## CuCN in R3m
TASK results
conduction-band effective mass: 0.53 m0